First-principles data

Calculations on PdSi4O9N2 in P-1, No. 2 (element: N, hole: whole) with r2SCAN, with a whole hole yield a first inflection of the N K edge with a whole hole of 400.9 eV, a first peak of the N K edge with a whole hole of 401.3 eV, a cross-section at the first peak of the N K edge with a whole hole of 9.429 Mb and a tallest peak of the N K edge with a whole hole of 401.3 eV.